{"compound": "AgIr5Y6", "space_group": "Immm", "method": "DFT (r2SCAN)", "Y 4d PDOS at EF (states/eV/Y atom)": 0.32, "Ir 5d PDOS at EF (states/eV/Ir atom)": 0.36, "Ag 4d PDOS at EF (states/eV/Ag atom)": 0.064}
{"compound": "AlAg4", "space_group": "P213", "method": "DFT (r2SCAN)", "Ag 4d PDOS at EF (states/eV/Ag atom)": 0.041, "Al 3p PDOS at EF (states/eV/Al atom)": 0.49}